DFT results

formula & system & functional & energy relative to the unstrained cell [meV/atom] & mean in-plane stress, positive in tension [N/m] \\
\hline
ordered InSe0.5S0.5 & ultrathin sheet, +3% biaxial strain in its plane & DFT (PBEsol) & 12.91 & 1.984 \\